{"compound": "Mg3TeO6", "space_group": "R-3", "system": "Al on Mg's site, in the growth that favours it most", "method": "r2SCAN with HSE06 band edges", "remark": "further charges may be stable", "formation energy ΔEf with the Fermi level at the center of the bandgap [eV]": 0.63}